Crystal & Space group & System & Functional & Result \\
\hline
GaIr$_{3}$Mg$_{2}$ & #164 & - & r2SCAN meta-GGA & formation enthalpy -0.45 eV per atom \\
Ag$_{2}$Br$_{4}$Cd & #82 & - & r2SCAN+rVV10 & shear modulus G 2.8 GPa; E 8.1 GPa \\
SrSiP2 & I-42d & - & r2SCANh & computed smallest valence-to-conduction band separation at the same k-point 2.00 eV; density 3.21 g/cm³ \\
BaMnAs2 & P21/m & - & r2SCAN meta-GGA & volume per atom 25.7 Å³ per atom \\
Br$_{2}$CsGeI & #100 & - & r2SCAN+rVV10 & magnetization M 0.00 μB per atom \\
GdRu$_{4}$Si$_{3}$W & #129 & - & r2SCAN meta-GGA & site magnetic moment (max.) 7.06 μB; J$_{s}$ 0.00 T; absolute value of the spin polarization at E$_{F}$ 0.0 %; FM stabilisation energy against the most favourable competing order -1 meV per magnetic atom \\
NaPt2PbSb & P4/nmm & - & r2SCAN meta-GGA & magnetization M 0.00 μB per atom \\
PtGeSe & Pca21 & - & r2SCAN meta-GGA & magnetization M 0.00 μB per atom \\
Ag$_{2}$Te & #19 & - & r2SCAN+rVV10 & computed smallest valence-to-conduction band separation at the same k-point 0.21 eV \\
Mn$_{3}$O$_{20}$Pd$_{7}$ & #10 & - & r2SCAN+U & density 6.11 g/cm³; signed distance to the hull of all other phases (positive above) 39 meV per atom \\
Mn$_{3}$Se$_{5}$Sn & #20 & - & r2SCAN+rVV10 & density 5.70 g/cm³; signed distance to the hull of all other phases (positive above) 58 meV per atom; cohesive energy per atom 3.75 eV per atom; density of states at the Fermi energy 0.11 per eV per atom \\
Eu2C6HS & R3m & - & r2SCAN meta-GGA & shear modulus G 76 GPa; E 183 GPa \\
Ni$_{2}$P$_{4}$Zr$_{9}$ & #127 & - & r2SCAN meta-GGA & magnetization M 0.00 μB per atom \\
TlAgCd2S4 & I-4 & - & DFT (PBEsol) & density 5.57 g/cm³; density of states at the Fermi energy 0.00 per eV per atom \\
AgO$_{3}$Os & #167 & - & r2SCAN meta-GGA & computed bandgap 0.38 eV \\
AgBiP$_{2}$S$_{6}$ & #163 & - & r2SCAN+rVV10 & density 4.13 g/cm³; signed distance to the hull of all other phases (positive above) 7 meV per atom; cohesive energy per atom 3.47 eV per atom \\
BaPtTe & #194 & - & DFT (PBE) & magnetization M 0.00 μB per atom \\
AsGa$_{4}$P$_{4}$Tl & #82 & - & r2SCAN+rVV10 & formation enthalpy -0.36 eV per atom \\
BeGeNi$_{4}$ & #123 & - & r2SCAN meta-GGA & shear modulus G 103 GPa; E 266 GPa \\
(C$_{4}$H$_{4}$N$_{2}$)(C$_{2}$Br$_{4}$) & #2 & - & r2SCAN+rVV10 & volume per atom 16.1 Å³ per atom \\
Cr$_{2}$MnSbTe$_{2}$ & #164 & - & r2SCAN meta-GGA & computed bandgap 0.00 eV \\
Hf$_{2}$LuO$_{8}$Ta & #1 & non-spin-polarized & r2SCANh & formation enthalpy -3.64 eV per atom \\
CoFeF6 & P4/mmm & - & r2SCAN+U & magnetization M 0.00 μB per atom \\
TlBiPo2 & R-3m & - & r2SCAN+rVV10 & magnetization M 0.00 μB per atom \\